Relaxed structures from a DFT study of the aqueous cleavage of the Ta-O bond of TaO(OH)2-OTaO(OH)2 (a cluster model of Ta2O5) by F⁻; 2 further explicit waters

They can include metastable forms and fragments. Learned potentials proposed many of the starting structures.

The reactants' complex (1 F, 8 H, 9 O and 2 Ta atoms, charge -1, singlet), relaxed in B3LYP-D4 in a continuum of water:
20
pbc="F F F"
O -0.723 3.049 1.645
Ta -0.181 1.359 1.588
O 1.75 1.47 1.765
O -0.46 0.708 3.429
O -0.075 0.845 -0.289
Ta -0.25 -0.403 -1.77
O -0.565 0.563 -3.222
O -0.112 -2.24 -2.47
O -2.066 -0.825 -0.994
F 3.285 0.741 -0.252
O -2.123 0.322 1.303
O 1.844 -0.502 -1.618
H 2.356 1.212 1.024
H -0.449 -0.237 3.645
H 0.127 -2.996 -1.913
H -2.539 -1.627 -1.257
H -2.221 -0.206 0.441
H -2.496 -0.196 2.033
H 2.326 -1.157 -2.143
H 2.571 0.121 -0.945

The products' complex (1 F, 8 H, 9 O and 2 Ta atoms, charge -1, singlet), relaxed in B3LYP-D4 in a continuum of water:
20
pbc="F F F"
O -0.79 -1.504 1.166
Ta -1.857 -0.394 0.273
O -3.163 0.157 1.63
O -3.131 -1.476 -0.763
O -1.147 1.386 0.103
Ta 2.434 0.353 0.402
O 4.186 0.456 0.145
O 1.928 -1.482 0.788
O 1.477 2.127 0.212
F 2.376 0.8 2.332
O -0.709 -0.637 -1.639
O 1.766 0.09 -1.496
H -3.648 -0.496 2.157
H -3.546 -1.139 -1.571
H 0.96 -1.614 0.955
H 1.603 2.751 0.943
H 1.933 0.805 -2.13
H -0.74 -1.523 -2.032
H 0.269 -0.352 -1.615
H -0.203 1.691 0.142

An intermediate (1 F, 8 H, 9 O and 2 Ta atoms, charge -1, singlet), relaxed in B3LYP-D4 in a continuum of water:
20
pbc="F F F"
O 0.706 3.417 0.33
Ta -0.165 1.935 -0.131
O 0.557 1.182 -1.871
O -1.536 1.397 1.283
O 0.886 0.491 0.697
Ta 1.022 -1.417 1.002
O 1.474 -1.493 2.718
O 2.806 -1.738 0.251
O -1.172 -1.166 1.327
F 0.378 -3.272 0.754
O -1.668 2.724 -1.162
O 0.315 -1.408 -1.283
H 0.193 1.555 -2.687
H -2.425 1.77 1.189
H 2.909 -1.715 -0.713
H -1.451 -0.194 1.408
H -1.597 -1.675 2.034
H -2.355 2.168 -1.558
H 0.435 -0.504 -1.689
H 0.688 -2.056 -1.898
